{"compound": "AuAl", "space_group": "P4/nmm", "system": "(110)-oriented surface, 10.0 Å thick layer", "method": "rMS-RPBEl", "remark": "doubtful: it includes the strain energy of another functional's geometry", "surface formation energy [J/m^2]": 0.54}
{"compound": "SrMnRhGe2", "space_group": "I-4m2", "system": "(100) surface, 8.2 Å film", "method": "GGA-PBEsol", "surface formation energy [J/m^2]": 1.40}
{"compound": "ScNiAl", "space_group": "P-62m", "system": "(10-10)-oriented surface, 11.8 Å thick layer", "method": "r²SCAN", "surface formation energy [J/m^2]": 1.94}
{"compound": "BaCoO3", "space_group": "Cmcm", "system": "(100) surface, 8.5 Å film", "method": "PET-OMat-S (machine-learned potential)", "surface formation energy [J/m^2]": 0.54}
{"compound": "BaPtPdAl2", "space_group": "Cmme", "system": "(110)-oriented surface, 8.9 Å thick layer", "method": "r²SCAN+SOC", "remark": "doubtful: it includes the strain energy of another functional's geometry", "surface formation energy [J/m^2]": 0.88}
{"compound": "Ba3TcO6", "space_group": "C2/m", "system": "(010)-oriented surface, 12.0 Å thick layer", "method": "BEEF-vdW", "remark": "doubtful: it includes the strain energy of another functional's geometry", "surface formation energy [J/m^2]": 0.61}
{"compound": "HfCoSi3", "space_group": "Cmmm", "system": "(100) surface, 7.6 Å film", "method": "HSE", "remark": "doubtful: it includes the strain energy of another functional's geometry", "surface formation energy [J/m^2]": 2.06}
{"compound": "Ba8Pt3Pd2", "space_group": "C2/m", "system": "(110)-oriented surface, 22.9 Å thick layer", "method": "GGA-PBEsol", "surface formation energy [J/m^2]": 0.46}
{"compound": "La8PtAu2", "space_group": "C2/m", "system": "(110)-oriented surface, 15.0 Å thick layer", "method": "BLYP", "remark": "doubtful: it includes the strain energy of another functional's geometry", "surface formation energy [J/m^2]": 0.67}
{"compound": "IrPdSi2", "space_group": "Pmc21", "system": "(010)-oriented surface, 12.1 Å thick layer", "method": "BEEF-vdW", "remark": "doubtful: it includes the strain energy of another functional's geometry", "surface formation energy [J/m^2]": 1.80}
{"compound": "AcZnAsO", "space_group": "P4/nmm", "system": "(100)-oriented surface, 4.1 Å thick layer", "method": "GGA-PBEsol", "surface formation energy [J/m^2]": 0.84}
{"compound": "Sr2ZrSnO6", "space_group": "P21/c", "system": "(010)-oriented surface, 11.5 Å thick layer", "method": "r²SCAN", "surface formation energy [J/m^2]": 1.41}